First-principles data

We ran DFT-HSE06 on a gold–sulfur defect pair (AuSi–SSi) in silicon-I (net spin 1 μB at charge 0 and 0 μB at charge -1) (remark: such values missed their lab check) and found that its FWHM at 0 K of the luminescence from hole capture by a centre of charge -1 is 0.11 eV. When a silver dopant on a titanium site (AgTi) in tetragonal strontium titanate (net spin 1 μB at charge 0 and 2 μB at charge -1) is calculated with DD-r2SCAN (remark: one charge is never the lowest (negative U); depends on the cell's size; may include a distortion of the host itself; such values missed their lab check), the emission bandwidth at 0 K for electron capture by a center of charge 0 is 0.60 eV. We ran DFT-r2SCAN on a carbon–vacancy defect pair (CO–VO) in monoclinic gallium oxide (on the O site with 3 Ga neighbours at a mean 1.91 Å and the O site with 4 Ga neighbours at a mean 2.01 Å, net spin 0 μB at charge +2 and 1 μB at charge +1, in a metastable form at charge +2) (remark: one charge is never the lowest (negative U); such values missed their lab check) and found that its emission bandwidth at 0 K for electron capture by a center of charge +2 is 0.51 eV. When a gold dopant on a magnesium site (AuMg) in magnesium oxide in Fm-3m (net spin 1 μB at charge 0 and 0 μB at charge -1) is calculated with DFT-r2SCAN (remark: such values missed their lab check), the emission bandwidth at 0 K for electron capture by a center of charge 0 is 0.71 eV and the FWHM at 0 K of the luminescence from hole capture by a centre of charge -1 is 0.63 eV. We ran HISS on a phosphorus dopant on a nitrogen site (PN) in wurtzite aluminum nitride in P63mc (net spin 1 μB at charge +1 and 0 μB at charge 0) (remark: such values missed their lab check) and found that its emission bandwidth at 0 K for electron capture by a center of charge +1 is 0.59 eV. When a calcium–manganese defect pair (CaGa–MnGa) in wurtzite gallium nitride in P63mc (net spin 3 μB at charge 0 and 4 μB at charge -1) is calculated with HISS (remark: such values missed their lab check), the emission bandwidth at 0 K for electron capture by a center of charge 0 is 0.55 eV and the FWHM at 0 K of the luminescence from hole capture by a centre of charge -1 is 0.42 eV. When a titanium–vacancy defect pair (TiSi–VSi) in 4H-silicon carbide (on the hexagonal site of Si and the quasi-cubic site of Si, net spin 2 μB at charge -2 and 1 μB at charge -3) is calculated with DFT-r2SCAN (remark: such values missed their lab check), the FWHM at 0 K of the luminescence from hole capture by a centre of charge -3 is 0.34 eV. When a scandium–hydrogen defect pair (Sc_Hf–H_i) in ordered Hf0.5Zr0.5O2 in Pc (net spin 1 μB at charge +1 and 0 μB at charge 0, in a metastable form at charge +1) is calculated with HISS (remark: such values missed their lab check), the emission bandwidth at 0 K for electron capture by a center of charge +1 is 0.59 eV. We ran HISS on a carbon–tin defect pair (CO–SnHf) in monoclinic hafnium oxide (on the O site with 4 Hf neighbours at a mean 2.20 Å, net spin 1 μB at charge -1 and 0 μB at charge -2) (remark: one charge is never the lowest (negative U); such values missed their lab check) and found that its emission bandwidth at 0 K for electron capture by a center of charge -1 is 0.52 eV. We ran DFT-HSE06 on Si on Y's site in cubic Y2O3 in Ia-3 (on the Y site with 6 O neighbours at a mean 2.28 Å, net spin 0 μB at charge +1 and 1 μB at charge 0) (remark: one charge is never the lowest (negative U); the host also self-traps holes; such values missed their lab check) and found that its FWHM at 0 K of the luminescence from hole capture by a centre of charge 0 is 0.53 eV. We ran HISS on an iron dopant on a silicon site (FeSi) in sinoite (disilicon dinitride oxide) (net spin 5 μB at charge -1 and 4 μB at charge -2) (remark: such values missed their lab check) and found that its emission bandwidth at 0 K for electron capture by a center of charge -1 is 0.57 eV and its FWHM at 0 K of the luminescence from hole capture by a centre of charge -2 is 0.58 eV. We ran DFT-HSE06 on a niobium dopant on a zirconium site (NbZr) in baddeleyite (zirconia) (net spin 0 μB at charge +1 and 1 μB at charge 0) (remark: the host also self-traps holes; such values missed their lab check) and found that its FWHM at 0 K of the luminescence from hole capture by a centre of charge 0 is 0.57 eV. We ran DFT-HSE06 on a boron–silicon defect pair (BSi–SiN) in beta-silicon nitride in P63/m (on the N site with 3 Si neighbours at a mean 1.74 Å, net spin 1 μB at charge -1 and 0 μB at charge -2, in a metastable form at charge -1) (remark: one charge is never the lowest (negative U); the same atoms are lower as another defect; such values missed their lab check) and found that its emission bandwidth at 0 K for electron capture by a center of charge -1 is 0.51 eV and its FWHM at 0 K of the luminescence from hole capture by a centre of charge -2 is 0.51 eV. When Ir on C's site in C in Fd-3m (net spin 1 μB at charge 0 and 0 μB at charge -1) is calculated with DFT-r2SCAN (remark: such values missed their lab check), the emission bandwidth at 0 K for electron capture by a center of charge 0 is 0.17 eV and the FWHM at 0 K of the luminescence from hole capture by a centre of charge -1 is 0.17 eV. We ran DFT-r2SCAN on Se on As's site next to a vacancy of As in zinc-blende GaAs in F-43m (net spin 1 μB at charge -1 and 0 μB at charge -2, in a metastable form at charge -1) (remark: one charge is never the lowest (negative U); the same atoms are lower as another defect; it has rearranged away from the named sites; such values missed their lab check) and found that its emission bandwidth at 0 K for electron capture by a center of charge -1 is 0.11 eV and its FWHM at 0 K of the luminescence from hole capture by a centre of charge -2 is 0.08 eV. When a tungsten dopant on an aluminum site (WAl) in α-alumina in R-3c (net spin 0 μB at charge +3 and 1 μB at charge +2) is calculated with DFT-r2SCAN (remark: a lower state was found; such values missed their lab check), the emission bandwidth at 0 K for electron capture by a center of charge +3 is 0.71 eV.